DFT (LDA) predicts that CaHf3O8Sr (Cm, #8) (remark: doubtful: it includes the strain energy of another functional's geometry) has an energy of mixing from Ca2Hf3O8 and Sr2Hf3O8 in the C2/m structure of 4.367 meV/atom.